Calculations on aqueous-phase scission of the silicon–nitrogen bond in Si(NH$_2$)$_3$-NHSi(CH$_3$)$_3$ (a molecular model for SiCN) by H$_3$PO$_4$ (extra explicit waters: 3, etchant: 1 M, mechanism: associative) with ωB97M-V/SMD//B3LYP-D4 (remark: this method missed its lab check; in ωB97M-V/SMD it lies below a neighboring minimum, so is no barrier from that side) yield a Gibbs free energy change from the isolated reactants to the second transition state (involving 2 H transfers) at 25 °C of -13.8 kJ mol⁻¹ and a relative Gibbs energy of the third transition state (hydrogen transfer, 25 °C, separated reactants = 0) of -51.5 kJ mol⁻¹.
With r2SCAN on r2SCAN+rVV10 geometries, we obtain for a surface O atom (bonded to H and 2 Hf, and to Hf of the adsorbate; donating an H bond to O; 2.5 Å below the adsorbate-free surface's top heavy atom) beside intact adsorbed HfF4 on amorphous HfO$_2$ bearing 6.7 OH groups per square nanometer (coverage 0.84 × 10¹⁴ cm⁻²) (remark: one small patch, and a learned potential made the glass) a Bader charge on O in the ground state of -1.37 e and a Bader charge of O with the core hole (hole charge included) of -0.84 e.
With r2SCAN+rVV10//PBE0-D3(BJ), we obtain for the gas-phase reaction AlH2F → AlH + HF (remark: the same calculation in ωB97M-V missed its lab check on main-group barriers; the saddle lies below the separated products) a transition-state enthalpy relative to reactants at 298 K, one step of 320.8 kJ mol⁻¹.
With r2SCAN+rVV10//rev-vdW-DF2, we obtain for a CH$_2$NH$_2$ surface species on ScSi(010) with Sc and Si in the topmost layer (axis lengths c < a < b) (remark: the same calculation in rev-vdW-DF2 missed its lab check) a formation energy taking CH$_4$(g), NH$_3$(g) and H$_2$(g) as reference states of 0.39 eV.